Calculated properties

## amorphous InGaZnO₄ with a surface OH density of 6.9 nm⁻², surface In atom (bonded to 5 O; 1.4 Å below the surface's top heavy atom)
PBEsol ΔSCF on r2SCAN+rVV10 geometries results
remark: its lab check passed, but had no case like this; one small patch, and a learned potential made the glass; the surface is metastable, as it has a lower form
binding energy offset of the indium 3d5/2 photoemission peak from the substrate's own peak: 0.70 eV

## fluorinated bixbyite In₂O₃(111) at a bridging F coverage of 3.4 nm⁻², surface In atom (bonded to 4 O and 2 F; 1.2 Å below the surface's top heavy atom; one of 3 alike)
r2SCAN ΔSCF on r2SCAN+rVV10 geometries results
remark: its lab check passed, but had no case like this
binding energy offset of the indium 3d5/2 photoemission peak from the substrate's own peak: 0.55 eV
initial-state part of BE(In 3d5/2) − BE(substrate In 3d5/2): 0.29 eV
screening component of the substrate-referenced indium 3d5/2 binding-energy shift: 0.26 eV